Task: estimate the r²SCAN result for Hf₃IrAl₃Si₂ (P6̄2m, #189).
Answer: L* 79, a* coordinate in CIELAB color space -2, colour coordinate b* 6 and C*ab 7

Task: estimate the r²SCAN result for Ba₂Pd₄AgGa₃ (P4̄m2, #115).
Answer: L* 80, a* coordinate in CIELAB color space -2, colour coordinate b* 13 and C*ab 13

Q: What does r²SCAN give for Cu₅In (P6̄2m, #189)?
A: The L* is 90, the a* coordinate in CIELAB color space is 1, the colour coordinate b* is 18 and the C*ab is 18.

Task: estimate the r²SCAN result for Sc6Rh5Ge (Immm).
Answer: L* 69, a* coordinate in CIELAB color space 10, colour coordinate b* 12 and C*ab 16